Simulation summary

crystal; symmetry; system; theory; result
InHBr; C2/m; (001) surface, 13.4 Å film; DFT (PBEsol); ionization potential 5.2 eV
trigonal Al6CuAgNi2(11-20) surface; No. 156; 8.2 Å thick; vdW-DF-cx; density of states within about 0.2 eV of the Fermi level 0.332 states/eV per atom
cubic Zn2AgSc(110) surface; No. 216; 9.0 Å thick; r2SCAN meta-GGA; surface energy 1.2 J/m²
monoclinic Ag8Au3(100) surface; No. 12; 13.1 Å thick; r²SCAN+SOC; work function 4.3 eV
monoclinic HgPbBaO2Br2; No. 8; Cu(Hg), 1 out of 4; r2SCAN meta-GGA; "net spin moment of the cell 1 μB; largest spin moment on one atom 0.573 μB"
rhombohedral AlIn2VO6; No. 146; -; r2SCAN meta-GGA; largest spin moment on one atom 1.638 μB
rhombohedral GeHfO3; No. 160; Ta(Hf), 1 out of 9; HSE06 hybrid DFT; substitution energy 3.4 eV
hexagonal ZnCaGe; No. 194; Ni(Zn), 1 out of 8; r2SCAN meta-GGA; density of states within about 0.4 eV of the Fermi level 0.290 states/eV per atom